compound & space group & system & method & remark & result \\
\hline
CrCuTe₄ & P2/m, #10 & in the CrAuTe₄ lattice & optPBE-vdW & - & magnetization M 0.46 Bohr magnetons per atom \\
ScAl4Sb5 & I-4 & - & r²SCAN & without LO-TO splitting & maximum zone-center phonon frequency (no LO-TO splitting) 303 cm^-1 \\
NbW₂Mo & F4̄3m, #216 & - & GGA-PBEsol & - & electron-phonon resistivity at 300 K 5.0 μΩ cm \\
VMo₃Cu₄Al₄ & I4mm, #107 & 8 GPa & MACE-MPA-0 (machine-learned potential) & - & volume 13.4 Å³ per atom \\
FrAg₄Br₅ & Immm, #71 & - & PBEsol+SOC & doubtful: it includes the strain energy of another functional's geometry & E_form -0.57 eV/atom \\
YMn₂SnSi & Cmcm, #63 & - & SevenNet-l3i5 (machine-learned potential) & - & polycrystalline shear modulus in the Voigt-Reuss-Hill approximation 41.50 GPa; E_VRH 108.9 GPa; largest normal-mode wavenumber at the simulation cell's Brillouin-zone center 348.5 cm^-1; mixing enthalpy with respect to I4/mmm YMn₂Si₂ and I4/mmm YMn₂Sn₂ 15.64 meV per atom; Poisson's ratio from the Hill-averaged bulk and shear moduli 0.312; aggregate compressional wave velocity VP 4.863 km s⁻¹ \\
RbZnSb & P6₃/mmc, #194 & - & HSE & - & volume 34.2 Å³ per atom \\
Cs2SrPb2Se4 & C2/m & - & optPBE-vdW & - & CBM effective mass 0.38 mₑ \\
Li₂LaLuTe₄ & P2/m, #10 & - & GGA-PBEsol & - & E_form -1.28 eV/atom \\
Rb₂LiRhF₆ & Fm3̄m, #225 & - & r²SCAN & - & lowest Γ-point phonon frequency excluding acoustic modes (imaginary reported as negative) 102.2 cm^-1 \\
LiRh₂Al & Fm3̄m, #225 & in the MnRh₂Al lattice & LAK & - & D(E) averaged from about 0.2 eV below to about 0.2 eV above EF 0.562 states/eV per atom; Fermi velocity averaged over the Fermi surface 6.492 10⁵ m/s \\
TiTa₂C₂ & Immm, #71 & in the HfTa₂C₂ lattice & r²SCAN & without LO-TO splitting & maximum zone-center phonon frequency (no LO-TO splitting) 622 cm^-1 \\
ThSe2Cl2 & C2/m & +1.5% biaxial strain in the (001) plane & r2SCAN+D3(BJ) & - & ΔE vs. the undeformed cell 2.727 meV per atom; avg. in-plane stress (+ = tension) 0.971 GPa \\
Au₂Cu & P4/nmm, #129 & - & PET-MAD-S 1.6 (machine-learned potential) & without LO-TO splitting & maximum zone-center phonon frequency (no LO-TO splitting) 204 cm^-1 \\
PtNiIrAl₃ & P4mm, #99 & - & PET-OMat-S (machine-learned potential) & - & volume 13.5 Å³ per atom \\
K₃Ta₂NbO₉ & Cmmm, #65 & - & GGA-PBEsol & doubtful & hole effective mass (harmonic mean over directions) 1.455 mₑ \\